crystal & symmetry & system & theory & specific surface energy [J/m²] \\
\hline
CaGa$_3$LaOS$_6$ (1 0 $\bar{2}$) surface & P2$_1$, #4 & - & r2SCAN+rVV10 & 0.8 \\
Ti3Mn & Immm & (011) surface, no spin & r2SCAN meta-GGA & 2.2 \\